First-principles data

Task: estimate the PBEsol+DMFT result for the palladium nickel aluminum phosphide PdNi4AlP (space group P4/mmm).
Answer: largest lasting moment of a d shell in the paramagnet 0.022 μB and largest instantaneous moment of a d shell 0.983 μB

Q: What does PBEsol+DMFT give for a (10-11) slab of intermetallic IrRh2In4 (space group R-3m) (film thickness 3.8 Å)?
A: The largest lasting moment of a d shell in the paramagnet is 0.079 μB, the largest instantaneous moment of a d shell is 1.108 μB and the mass enhancement of the quasiparticles is 1.071.

Task: estimate the PBEsol+DMFT result for the neutral point defect Ni_Ru in intermetallic RuNi6Cu (space group P4/mmm) (32-atom simulation cell).
Answer: largest lasting moment of a d shell in the paramagnet 0.375 μB and largest instantaneous moment of a d shell 1.569 μB

Task: estimate the PBEsol+DMFT result for ordered WVS2.5Se1.5 (space group P3m1).
Answer: largest lasting moment of a d shell in the paramagnet 0.577 μB and largest instantaneous moment of a d shell 1.857 μB

Q: What does PBEsol+DMFT give for intermetallic ZrTiCu (space group Cm)?
A: The largest lasting moment of a d shell in the paramagnet is 0.124 μB, the largest instantaneous moment of a d shell is 1.657 μB and the mass enhancement of the quasiparticles is 1.092.

Task: estimate the PBEsol+DMFT result for intermetallic NiAu2Sn4 (space group C2/m).
Answer: largest lasting moment of a d shell in the paramagnet 0.033 μB, largest instantaneous moment of a d shell 0.951 μB and mass enhancement of the quasiparticles 1.052

Task: estimate the PBEsol+DMFT result for the neutral point defect Vac_P in LaMnNP (space group P4/nmm) (32-atom simulation cell).
Answer: largest lasting moment of a d shell in the paramagnet 2.051 μB and largest instantaneous moment of a d shell 2.633 μB

Task: estimate the PBEsol+DMFT result for the point defect Ta_Cu in calcium copper oxide CaCuO2 (space group P4/mmm) (site fraction 1/8).
Answer: largest lasting moment of a d shell in the paramagnet 0.547 μB and largest instantaneous moment of a d shell 0.904 μB